compound, space group, case, method, remark, γ_surf [J/m²]
Rb2SnTe4, No. 62, (011) face, DFT (r2SCAN), perhaps lowered by a distortion, 0.21
ordered W0.5Mo0.5O3, No. 2, (001) face, r2SCAN+U, -, 0.33
AlCsFeH6, No. 149, "(0001) face, another cut, no spin", r2SCAN+rVV10, may be polar, 0.91
CsRhTe2, No. 194, (10-10) face, r2SCAN+rVV10, -, 0.52